Calculated properties

HfTi₃O₅ [Cc, #9]; r2SCAN+U; formation energy -2.92 eV per atom